First-principles data

| Formula | Case | Functional | Remark | Result |
|---|---|---|---|---|
| the reaction MoO2Cl2* → MoOCl2* + O* on Mo(110) precovered with 10.7 H per nm² | 1.12 nm² cell | RPBE//rev-vdW-DF2 | the layer rearranges into a higher form than its reference, and a lower one may exist | ETS relative to the gas-phase reactant -1.73 eV; coverage-induced shift of the transition-state energy from its clean-surface value, both relative to the gas phase 1.08 eV |
| reaction Rh(acac)3* → Rh(CH3C(O)CHC(CH2)O)(acac)2* + H* on Rh(111) precovered with 7.6 H per nm² | 1.57 nm² cell, acac: acetylacetonate | rev-vdW-DF2 | this method missed its lab check on clean surfaces' barriers; any barrier to entering the layer is left out | ETS relative to the gas-phase reactant -1.64 eV |